{"compound": "AlI adsorbed on the Mo (111) facet", "method": "detailed balance with unit sticking on RPBE//rev-vdW-DF2", "remark": "the same calculation in rev-vdW-DF2 missed its lab check on binding energies", "log10 k_des (s⁻¹) at 200 °C": -18.0, "log10 k_des (s⁻¹) at 300 °C": -12.0, "log10 k_des (s⁻¹) at 400 °C": -7.9}
{"compound": "CH3NCO adsorbed on Ru(10-11)", "method": "detailed balance with unit sticking on r²SCAN+rVV10//rev-vdW-DF2", "remark": "the same calculation in rev-vdW-DF2 missed its lab check on binding energies", "log10 k_des (s⁻¹) at 200 °C": -7.4, "log10 k_des (s⁻¹) at 300 °C": -3.0, "log10 k_des (s⁻¹) at 400 °C": 0.1}